{"formula": "CsNaF₂", "sg": "R-3m, no. 166", "xc": "GGA-PBEsol", "elastic tensor component C33 [GPa]": 57.11, "elastic tensor component C44 [GPa]": 18.85}
{"formula": "Y₂GeSiO₇", "sg": "Cm, no. 8", "case": "+1% (010) biaxial strain", "xc": "GW (G0W0 from PBE)", "calculated smallest direct gap [eV]": 6.477}
{"formula": "MgZnAl₄O₈", "sg": "F-43m, no. 216", "xc": "GGA-PBEsol", "ρ_calc [g/cm³]": 4.067, "average nearest-neighbor distance [Å]": 1.923, "unit-cell edge length a [Å]": 8.102, "average distance from the Zn site to its 4 nearest neighbors [Å]": 1.951}
{"formula": "Sn3GeSi2N8", "sg": "Pm", "case": "+0.5% biaxial strain in the (100) plane", "xc": "revPBE+D3(BJ)", "remark": "doubtful", "direction-averaged hole mass mh (harmonic mean) [m0]": 2.039}
{"formula": "Sr₂CaZr₂O₇", "sg": "I4mm, no. 107", "xc": "SevenNet-0 (machine-learned potential)", "heat of formation [eV atom⁻¹]": -3.13}
{"formula": "PbSi₇", "sg": "Pm, no. 6", "xc": "r²SCAN", "B0 [GPa]": 82}
{"formula": "ZrWAlC", "sg": "P-3m1, no. 164", "case": "ordered P3m1 structure with 17% unlike-atom pairs", "xc": "GGA-PBEsol", "heat of formation [eV atom⁻¹]": -0.39}
{"formula": "cotunnite HfO₂", "sg": "Pnma, no. 62", "case": "+2% biaxial strain parallel to (010), zero out-of-plane strain", "xc": "GGA-PBE", "lowest zone-center optical phonon frequency (negative if imaginary) [cm⁻¹]": 73.08, "direction-averaged optical dielectric constant": 5.681, "long-wavelength index of refraction (isotropic average)": 2.384, "observed": "unstrained HfO2 (phase not stated): electronic permittivity 4 (from refractive index squared), refractive index 1.95 (infrared)"}